{"formula": "Zn3Mg2O5", "sg": "Imm2, no. 44", "case": "-3% (001) biaxial strain", "xc": "PBEsol", "mean electron mass [electron masses]": 0.24}
{"formula": "NbS2H", "sg": "R3m", "xc": "HSE06+D3(BJ)", "calculated band gap [eV]": 2.2}
{"formula": "zinc-blende InSb", "sg": "F-43m", "case": "+0.8% biaxial strain in the (110) plane", "xc": "LDA", "calculated band gap [eV]": 0.0, "observed": "unstrained InSb (sphalerite, F-43m): band gap 0.17 eV (300 K, direct)"}
{"formula": "Sb2Te3", "sg": "P-3m1, no. 164", "case": "[1-100] axis strained uniaxially by +1%", "xc": "CHGNet 0.3.0+D3(BJ) (machine-learned potential)", "energy relative to the unstrained cell [meV/atom]": 0.072, "uniaxial stress, positive in tension [GPa]": 0.089}